Calculated properties

Within r2SCAN, Sc2Ru6BC in Fm-3m is found to have a wavelength of the dip in reflectivity of 550 nm and a reflectance at the dip minimum of 41 %.